Compound & Case & Functional & Remark & Frozen-atom removal energy (to take neutral O far away with every atom frozen) [eV] \\
\hline
rearranged form of amorphous SiO2 with OH & recoil ejection of O from the surface, kick along the outward normal to the O atom, which has 2 O-Si bonds to the surface and lies 1.59 Å below the highest atom, 1.45 nm² cell at 0 K & PBEsol on r2SCAN geometries & not checked against measurements; a learned potential made the glass & 9.51 \\